Computed values

compound	symmetry	method	remark	energy of mixing from Ge3Si5 and Ge3Sn5 in the I-42m structure [meV/atom]
ordered Ge₀.₃₇₅Sn₀.₃₇₅Si₀.₂₅	Cm, No. 8	DFT-LDA	doubtful: it includes the strain energy of another functional's geometry	33.28